Simulation summary

DFT-PBEsol run on LiLuO2 (space group I41/amd) finished: electron effective mass m* = 0.42 m₀
mBJ+SOC run on aluminum selenide (Al2Se3) (space group I41md) finished: electron effective mass m* = 0.44 m₀